At the harmonic transition-state theory on rev-vdW-DF2 level, the splitting of surface-bound N$_2$H$_4$ into 2 surface-bound NH$_2$ fragments on molybdenum(110) with a pre-existing oxygen coverage of 10.7 atoms per nm² (slab cell with a surface area of 1.12 nm²) (remark: this method missed its lab check on clean surfaces' barriers; the layer has a lower arrangement that the search missed; any barrier to entering the layer is left out) shows a log10(reaction probability per collision from the gas) at 300 °C, site blocking by the layer ignored of 0.0.
At the harmonic transition-state theory on RPBE//rev-vdW-DF2 level, the reaction Ru(dmbd)(CO)3* → Ru(CO)3* + dmbd* on Ru(0001) precovered with 0.6 dmbd per nm² (1.59 nm² cell, dmbd: 2,3-dimethylbutadiene) (remark: DFT didn't follow the whole path; may be too fast, as any rise to the separated fragments isn't counted) shows a log10(reaction probability per collision from the gas) at 300 °C, site blocking by the layer ignored of -9.8.